Calculated properties

According to r²SCAN, LaFeSi3 (space group No. 107) (-1.5% uniaxial strain along [110]) has an a of 4.139 Å, a length of lattice vector c of 9.801 Å, a theoretical density of 5.519 g/cm^3, an average nearest-neighbour interatomic distance of 2.412 Å, a shortest Fe–X distance (X in the first shell) of 2.256 Å and a largest Fe–ligand distance in the first coordination shell of 2.280 Å.
According to r²SCAN, barium ozonide (space group No. 15) has an a of 7.790 Å, a b-axis length of 6.498 Å, a length of lattice vector c of 8.517 Å, a theoretical density of 3.670 g/cm^3, an average nearest-neighbour interatomic distance of 1.521 Å and a β (conventional cell) of 101.7 °.
At the r²SCAN level, TaPd6Zn (space group No. 123) (at 12 GPa) shows an a of 3.853 Å, a length of lattice vector c of 7.593 Å, a theoretical density of 13.03 g/cm^3, an average nearest-neighbour interatomic distance of 2.703 Å, a shortest Zn–X distance (X in the first shell) of 2.708 Å and a largest Zn–ligand distance in the first coordination shell of 2.725 Å.
At the GGA-PBEsol level, Li2TlGaSe4 (space group C2) shows an a of 8.349 Å, a b-axis length of 11.42 Å, a length of lattice vector c of 5.905 Å, a theoretical density of 5.035 g/cm^3 and an average nearest-neighbour interatomic distance of 2.472 Å.